Task: estimate the LDA result for MnNi2SnN (space group P4/mmm) (remark: doubtful: it includes the strain energy of another functional's geometry).
Answer: energy of mixing from Mn3SnN and Ni3SnN in the Pm-3m structure -110.7 meV/atom